crystal; symmetry; case; theory; remark; min. optical phonon freq. at Γ (imag. as negative) [cm^-1]
hafnium zirconate; P-4m2, #115; -; PBE; doubtful; 67.17
InN2Sc; P4/mmm, #123; on the lattice of ScGaN2; PBEsol; -; 161.8
C2NbTa; Pmm2, #25; -; PET-OMAD-S (machine-learned potential); -; 114.0
GeSn; Pmma, #51; -; PBE+D3; -; 48.15